| crystal | symmetry | system | functional | remark | result |
|---|---|---|---|---|---|
| beta-trisilicon tetranitride | - | O-for-N substitution next to a vacant N site (ON–VN), first N site 3-coordinate by Si, mean 1.73 Å, second N site 3-coordinate by Si, mean 1.74 Å, spin-only moments 0 μB (charge +2) and 1 μB (charge +1), charge +2 in a higher-lying local minimum | HSE06 + one-dimensional multiphonon theory | one charge is never the lowest (negative U); the pair isn't bound at some charges; other routes probably dominate; depends on where the coupling is taken; such values missed their lab check badly, and real capture can be far faster | hole capture cross section by direct multiphonon emission at 300 K for the defect in charge state +1 8e-21 cm²; hole capture cross section by direct multiphonon emission at 150 K for the defect in charge state +1 5.4e-22 cm²; hole capture cross section by direct multiphonon emission at 450 K for the defect in charge state +1 2.9e-20 cm²; direct multiphonon rate coefficient for hole capture at T = 300 K into the defect with initial charge q = +1 9.3e-14 cm³/s; thermal activation energy of σp near 300 K, hole capture by the defect in charge state +1 0.09 eV |
| rutile germanium oxide | P42/mnm, no. 136 | Hg-for-Ge substitution (HgGe), total magnetization (μB): 2 for q = 0, 1 for q = -1 | HSE06 + one-dimensional multiphonon theory | from an extrapolated curve; such values missed their lab check badly, and real capture can be far faster | σn(T = 300 K) for direct multiphonon capture of an electron at a defect of charge 0 8.6e-21 cm²; σn(T = 150 K) for direct multiphonon capture of an electron at a defect of charge 0 6.9e-21 cm²; σn(T = 450 K) for direct multiphonon capture of an electron at a defect of charge 0 1.7e-20 cm²; direct multiphonon electron capture coefficient at 300 K for the defect in charge state 0 1.9e-13 cm³/s; apparent activation energy for thermally activated electron capture, from σn(T) near 300 K, capture at charge 0 0.03 eV |